With r2SCAN+rVV10, we obtain for Nb on the Ga site (NbGa) in L21 Co2FeGa (1 in 8) a density of states within about 0.4 eV of the Fermi energy of 0.344 states/eV per atom, a spin polarisation in the vicinity of the Fermi level of 6.98 %, a net spin magnetisation per cell of 42.1 μB and a maximum spin magnetic moment on a single atom of 3.022 μB.
With MS-B86bl, we obtain for the (010) surface of Cu2SnTe3 [Imm2] (12.9 Å film) a density of states within about 0.2 eV of the Fermi energy of 0.081 states/eV per atom.
With PET-MAD-S 1.6 (machine-learned potential), we obtain for a neutral Ru-site vacancy (VRu) in Nb5Ru [P4/mmm] (24-atom cell, Nb-rich) a ΔEf of 1.8 eV.
Calculations on Hf3Li4Pb4Rh4Ti [P-43m] with DFT-HSE06 yield a density ρ of 11.57 g cm⁻³, a mean nearest-neighbour (NN) spacing of 2.751 Å, a cell parameter a of 6.428 Å, an average distance between Hf and its 8 nearest neighbours of 2.801 Å and an average distance between Ti and its 8 nearest neighbours of 2.731 Å.